La<sub>2</sub>Pd<sub>4</sub>InGe<sub>3</sub> (P-4m2), neutral antisite Pd on the Ge sublattice (4-fold site), 30 atoms per supercell, pure elements as reference by HSE06 (remark: doubtful: it includes the strain energy of another functional's geometry) => E<sub>form</sub> 0.15 eV
Ru<sub>4</sub>RhAl<sub>5</sub> (P4/mmm) by LDA => density of states within about 0.2 eV of the Fermi energy 0.673 states/eV per atom
Ag2Nb3Se6Te (Amm2), (010) surface, 5.1 Å film by PBEsol => theoretical band gap E<sub>g</sub> 0.00 eV
LaZnSi (P63/mmc), (11-20) surface, 8.3 Å film by HSE06 (remark: doubtful: it includes the strain energy of another functional's geometry) => specific surface energy 1.35 J/m^2